First-principles data

We ran DFT-r2SCAN on intermetallic Zr₆CrIn₂ (space group P6̄2m, hexagonal) and found that its EFG tensor eigenvalue Vzz for Cr is 5.19 ×10²¹ V/m², its chromium electric field gradient (EFG) asymmetry parameter is 0.14, its magnitude of the Cr quadrupole coupling constant is 18.8 MHz, its highest nuclear quadrupole resonance frequency of chromium is 9.43 MHz, its EFG tensor eigenvalue Vzz for In is 17.3 ×10²¹ V/m² and its indium electric field gradient (EFG) asymmetry parameter is 0.01.
When intermetallic Sc₂ZrGa (space group P4/mmm, tetragonal) is calculated with DFT-r2SCAN, the EFG tensor eigenvalue Vzz for Sc is -0.92 ×10²¹ V/m², the scandium electric field gradient (EFG) asymmetry parameter is 0.00, the magnitude of the Sc quadrupole coupling constant is 4.90 MHz, the highest nuclear quadrupole resonance frequency of scandium is 1.05 MHz, the EFG tensor eigenvalue Vzz for Zr is 4.19 ×10²¹ V/m² and the zirconium electric field gradient (EFG) asymmetry parameter is 0.00.
When intermetallic Sr₂Zn₃Al₂ (space group C2/m, monoclinic) is calculated with DFT-r2SCAN, the EFG tensor eigenvalue Vzz for Sr is 6.00 ×10²¹ V/m², the strontium electric field gradient (EFG) asymmetry parameter is 0.32, the magnitude of the Sr quadrupole coupling constant is 44.3 MHz, the highest nuclear quadrupole resonance frequency of strontium is 7.32 MHz, the EFG tensor eigenvalue Vzz for Al is 1.11 ×10²¹ V/m² and the aluminum electric field gradient (EFG) asymmetry parameter is 0.83.
When MgH₄C₄O₆ (space group I222, orthorhombic) is calculated with DFT-r2SCAN, the EFG tensor eigenvalue Vzz for Mg is -0.76 ×10²¹ V/m², the magnesium electric field gradient (EFG) asymmetry parameter is 0.69, the magnitude of the Mg quadrupole coupling constant is 3.64 MHz and the highest nuclear quadrupole resonance frequency of magnesium is 1.02 MHz.
When C₄H₅N₂O₃P (space group P2₁/c, monoclinic) is calculated with r2SCAN+rVV10, the EFG tensor eigenvalue Vzz for P is -2.69 ×10²¹ V/m² and the phosphorus electric field gradient (EFG) asymmetry parameter is 0.81.
We ran DFT-r2SCAN on intermetallic La₂MgAu₃Zn₄ (space group P4̄m2, tetragonal) and found that its EFG tensor eigenvalue Vzz for La is 7.13 ×10²¹ V/m², its lanthanum electric field gradient (EFG) asymmetry parameter is 0.33, its magnitude of the La quadrupole coupling constant is 35.5 MHz, its highest nuclear quadrupole resonance frequency of lanthanum is 7.53 MHz, its EFG tensor eigenvalue Vzz for Mg is -1.02 ×10²¹ V/m² and its magnesium electric field gradient (EFG) asymmetry parameter is 0.00.
We ran DFT-r2SCAN on BaZnAsF (space group P4/nmm, tetragonal) and found that its EFG tensor eigenvalue Vzz for Ba is 0.51 ×10²¹ V/m², its barium electric field gradient (EFG) asymmetry parameter is 0.00, its magnitude of the Ba quadrupole coupling constant is 2.93 MHz, its highest nuclear quadrupole resonance frequency of barium is 1.46 MHz, its EFG tensor eigenvalue Vzz for Zn is -0.42 ×10²¹ V/m² and its zinc electric field gradient (EFG) asymmetry parameter is 0.00.
We ran r2SCAN+rVV10 on La₅BiS₄ (lanthanum bismuth sulfide) (space group C2/m, monoclinic) and found that its EFG tensor eigenvalue Vzz for Bi is -3.72 ×10²¹ V/m², its bismuth electric field gradient (EFG) asymmetry parameter is 0.98, its magnitude of the Bi quadrupole coupling constant is 38.0 MHz and its highest nuclear quadrupole resonance frequency of bismuth is 5.81 MHz.
When C6H8CdN10S2 (space group P21/c) is calculated with r2SCAN+rVV10, the EFG tensor eigenvalue Vzz for Cd is 9.14 ×10²¹ V/m², the cadmium electric field gradient (EFG) asymmetry parameter is 0.39, the EFG tensor eigenvalue Vzz for S is 20.4 ×10²¹ V/m², the sulfur electric field gradient (EFG) asymmetry parameter is 0.20, the magnitude of the S quadrupole coupling constant is 34.3 MHz and the highest nuclear quadrupole resonance frequency of sulfur is 17.2 MHz.
We ran r2SCAN+U+rVV10 on K2CdFeCl6 (space group P-1) and found that its EFG tensor eigenvalue Vzz for Fe is 18.3 ×10²¹ V/m² and its iron electric field gradient (EFG) asymmetry parameter is 0.11.
When PuOs₃B₂ (plutonium osmium boride) (space group P6/mmm, hexagonal) is calculated with DFT-r2SCAN, the EFG tensor eigenvalue Vzz for B is 0.02 ×10²¹ V/m².
We ran DFT-r2SCAN on La₃Zn₂Ge₄ (lanthanum zinc germanide) (space group C2/m, monoclinic) and found that its EFG tensor eigenvalue Vzz for Zn is 1.55 ×10²¹ V/m², its zinc electric field gradient (EFG) asymmetry parameter is 0.63, its magnitude of the Zn quadrupole coupling constant is 4.56 MHz and its highest nuclear quadrupole resonance frequency of zinc is 1.28 MHz.
We ran DFT-r2SCAN on BaAg2ZnF6 (space group P21/c) and found that its EFG tensor eigenvalue Vzz for Ag is -5.97 ×10²¹ V/m², its silver electric field gradient (EFG) asymmetry parameter is 0.44, its EFG tensor eigenvalue Vzz for Ba is -14.4 ×10²¹ V/m², its barium electric field gradient (EFG) asymmetry parameter is 0.55, its magnitude of the Ba quadrupole coupling constant is 82.2 MHz and its highest nuclear quadrupole resonance frequency of barium is 43.2 MHz.
When intermetallic RhAuZn₆ (space group Fmmm, orthorhombic) is calculated with DFT-r2SCAN, the EFG tensor eigenvalue Vzz for Rh is 1.34 ×10²¹ V/m² and the rhodium electric field gradient (EFG) asymmetry parameter is 0.92.
We ran r2SCAN+rVV10 on K2Cu5Te5 (space group Cmcm) and found that its EFG tensor eigenvalue Vzz for K is -0.54 ×10²¹ V/m², its potassium electric field gradient (EFG) asymmetry parameter is 0.51, its magnitude of the K quadrupole coupling constant is 0.788 MHz and its highest nuclear quadrupole resonance frequency of potassium is 0.411 MHz.
When Cu8GeS6 (space group Pmn21) is calculated with DFT-r2SCAN, the EFG tensor eigenvalue Vzz for Ge is 2.89 ×10²¹ V/m², the germanium electric field gradient (EFG) asymmetry parameter is 0.37, the magnitude of the Ge quadrupole coupling constant is 13.7 MHz and the highest nuclear quadrupole resonance frequency of germanium is 2.26 MHz.